Calculated properties

Task: estimate the PBE result for rock-salt SnP (Fm-3m).
Answer: bulk modulus B 72 GPa